DFT results

At the DFT (r2SCAN) level, RbAg(SeO4)2 in C2/m, #12 shows a splitting of the top two valence bands of 0.02 eV.
At the r2SCAN+rVV10 level, Ba3In2As4 in Pnnm shows an effective mass of electrons of 0.14 m0.
According to DFT (r2SCAN), Mn4Ni15In in P4/mmm, #123 has a zz component of the In electric-field-gradient tensor in its principal axis system of 1.08 ×10²¹ V/m², an asymmetry parameter of the electric field gradient at In of 0.00, a magnitude of the In quadrupole coupling constant of 20.1 MHz and a max. NQR freq. (In) of 3.35 MHz.
At the r2SCAN+rVV10 level, Cs2KYBr6 in P21/c, #14 shows a magnitude of the K quadrupole coupling constant of 0.439 MHz, a max. NQR freq. (K) of 0.231 MHz, a zz component of the Y electric-field-gradient tensor in its principal axis system of 0.55 ×10²¹ V/m² and an asymmetry parameter of the electric field gradient at Y of 0.75.
At the r2SCAN+rVV10 level, wurtzite silver monoiodide shows a Bader partial charge averaged over Ag sites of 0.34 e and a Bader partial charge averaged over I sites of -0.34 e.
According to r2SCAN+U shifted to the HSE06 gap, K2MnCl4·2H2O in I-42m has a direct absorption onset at α = 1 μm⁻¹ of 5.97 eV, a computed excess of the optical onset over the energy gap of 0.92 eV, a direct absorption onset at α = 10 μm⁻¹ of 6.72 eV, an absorption coefficient at 589 nm from direct transitions of 0.00 per μm and a photovoltaic efficiency limit of a 0.5 μm film from direct optical transitions of 0.0 %.
According to DFT (r2SCAN), La2Zr3Zn2 in R3m, #160 has an elastic modulus c11 of 123 GPa, an elastic modulus c12 of 52.5 GPa, an elastic modulus c13 of 32.3 GPa, an elastic modulus c33 of 97.4 GPa, an elastic modulus c44 of 27.3 GPa and an elastic modulus c14 of 8.7 GPa.
According to r2SCAN+rVV10, C12H10Cu3I3N6 in P-1 has an electron effective mass m* (in-plane) of 8.3 m0, a density of states effective mass for electrons of 6.6 m0, a conduction band effective density of states N_c at room temperature of 4.3e+20 cm⁻³, an energy difference between the first and second conduction bands of 0.01 eV, a hole effective mass m_h* of 5.7 m0 and an in-plane hole effective mass m*_h,∥ of 3.9 m0.
According to DFT (r2SCAN), gold (Au) in I4/mmm, #139 has a real part of the dielectric function at 633 nm of -8.9 and a dielectric loss factor ε″ at 633 nm wavelength of 4.0.
At the DFT (r2SCAN) level, BaPt2 in Fd-3m, #227 shows a DOS at E_F of 0.46 per eV per atom.
At the DFT (r2SCAN) level, SrLa2Pd4Ge4 in Immm, #71 shows an average atomic basin volume of strontium from Bader analysis of 18.6 Å^3, an average atomic basin volume of lanthanum from Bader analysis of 22.3 Å^3, an average atomic basin volume of palladium from Bader analysis of 22.2 Å^3 and an average atomic basin volume of germanium from Bader analysis of 21.4 Å^3.
At the DFT (r2SCAN) level, CsHg4I in F-43m, #216 shows a formation energy of -0.50 eV/atom.
At the hybrid DFT (HSE06) level, aluminium monoselenide (AlSe) in R-3m, #166 shows a computed E_g of 1.83 eV.
At the r2SCAN+rVV10 level, BaPu2Cl8 in P-1, #2 shows a density of states effective mass for electrons of 14 m0, a conduction band effective density of states N_c at room temperature of 1.3e+21 cm⁻³, an energy difference from the first conduction band to the next with the same spin of 0.01 eV, an energy distance to the bottom of the conduction band of opposite spin of 1.60 eV, a hole effective mass m_h* of 47 m0 and a m_h* (DOS) of 14 m0.
According to DFT (r2SCAN), Mg3PtZn in Pmmn, #59 has an elastic modulus c44 of 15.6 GPa, an elastic modulus c55 of 41.5 GPa and an elastic modulus c66 of 28.5 GPa.
At the DFT (r2SCAN) level, BaCu13 in Fm-3c, #226 shows a zz component of the Ba electric-field-gradient tensor in its principal axis system of 0.00 ×10²¹ V/m².
According to DFT (r2SCAN), DyAuSn in P63mc, #186 has a zz component of the Sn electric-field-gradient tensor in its principal axis system of 9.52 ×10²¹ V/m² and an asymmetry parameter of the electric field gradient at Sn of 0.00.
According to DFT (r2SCAN), Ca2Ni2Sn in Immm has a d_NN(Ni–Ni) of 2.44 angstrom, a d_NN(Ni–Sn) of 2.60 angstrom and a d_NN(Ca–Ni) of 3.02 angstrom.
At the DFT (r2SCAN) level, Sn-119 Mossbauer data on Li2Sn(OH)6·2H2O in P21/c, #14 shows a δ(Sn) relative to CaSnO3 or SnO2 of 0.07 mm/s, a QS(Sn) of -0.31 mm/s, a zz component of the Sn electric-field-gradient tensor in its principal axis system of 3.53 ×10²¹ V/m² and an asymmetry parameter of the electric field gradient at Sn of 0.55.
According to DFT (r2SCAN), ordered Ga0.25Al0.75As in P-43m, #215 has an effective mass of electrons of 0.17 m0.
At the DFT (r2SCAN) level, Mg2Pt3Cu in Cmmm, #65 shows an average volume per atom of 14.7 Å³/atom.
According to r2SCAN+rVV10, Ba2BiInTe5 in Cmc21, #36 has a zz component of the Bi electric-field-gradient tensor in its principal axis system of -15.9 ×10²¹ V/m², an asymmetry parameter of the electric field gradient at Bi of 0.01, a magnitude of the Bi quadrupole coupling constant of 162 MHz, a max. NQR freq. (Bi) of 27.0 MHz, a zz component of the In electric-field-gradient tensor in its principal axis system of 5.88 ×10²¹ V/m² and an asymmetry parameter of the electric field gradient at In of 0.93.
According to r2SCAN+rVV10, Ca3GeSe4 in Pmm2, #25 has an elastic modulus c44 of 22.7 GPa, an elastic modulus c55 of 45.5 GPa and an elastic modulus c66 of 24.8 GPa.
At the DFT (r2SCAN) level, Tl3TbAs2O6 in P-3m1, #164 (remark: 4f levels left out) shows a hull distance of 17 meV/atom, a calculated density of 7.60 g/cm3 and a formation energy per atom including spin-orbit coupling of -1.664 eV/atom.
According to DFT (r2SCAN), TaAu5 in P-62m, #189 (remark: metallic, and in good metals electrons carry most of the heat) has an electronic thermal conductivity from the Wiedemann–Franz law at room temperature of 46 W/(m K), a K/G of 3.80, a v_l of 3.62 km/s, a shear sound velocity of 1.60 km/s, a mean acoustic wave velocity of 1.80 km/s, a θ_D of 207 K and a lower limit of lattice thermal conductivity of 0.57 W/(m K).
According to DFT (r2SCAN), GdCm(PO4)2 in I-4m2, #119 has an energy difference from the first conduction band to the next with the same spin of 0.00 eV, an energy distance to the bottom of the conduction band of opposite spin of 0.53 eV, a hole effective mass m_h* of 8.5 m0, a m_h* (DOS) of 8.2 m0, a N_V (300 K) of 5.9e+20 cm⁻³ and a splitting between the top valence band and the next same-spin band of 0.00 eV.
At the DFT (r2SCAN) level, RhSn4 in Ccce, #68 shows a wavelength of the reflectance dip of 740 nm and a minimum reflectance of the dip of 59 %.
According to r2SCAN+rVV10, La2NiP in Cmcm has a d_NN(Ni–Ni) of 2.40 angstrom and a d_NN(La–P) of 2.92 angstrom.
At the hybrid DFT (HSE06) level, AgZn2WO6 in P1, #1 shows a computed minimum direct energy gap of 2.07 eV and a computed band gap with SOC of 1.87 eV.
According to DFT (r2SCAN), Nd5Fe2B6 in R-3m, #166 has a T_N (without 4f moments) of 103 K, a T_MF (4f moments excluded) of 235 K, a paramagnetic Curie temperature θ_p with 4f moments omitted of -106 K, a bandwidth of spin-wave excitations of 173 meV, a max. magnon speed of 65 km/s and a min. magnon speed of 18 km/s.
At the DFT (r2SCAN) level, TlCdScF6 in Imma, #74 shows a d_NN(Sc–F) of 2.00 angstrom, a d_NN(Cd–F) of 2.20 angstrom and a d_NN(Tl–F) of 2.49 angstrom.
At the DFT (r2SCAN) level, V4C3As in P63/mmc, #194 shows a shear modulus G of 162 GPa, a Young's modulus (Y) of 401 GPa, a Poisson's ratio of 0.24, a calculated density of 6.35 g/cm3, a bulk modulus of elasticity of 257 GPa and an A_U of 0.08.